First-principles data

tetragonal Ni2AuIn (P4/mmm), neutral In-on-Au antisite, simulation box of 32 atoms | rMS-RPBEl (remark: doubtful: the average over energy may be far from the value at the Fermi level itself, and can even change the other way) | DOS near EF (about ±0.4 eV): 0.463 states/eV per atom